Q: What does r2SCAN+rVV10 give for RhH3 [Cmcm]?
A: The barrier height for layer gliding is 0.36 meV Å⁻² and the barrier height for layer gliding (at the higher-barrier gap where there are two) is 0.36 meV Å⁻².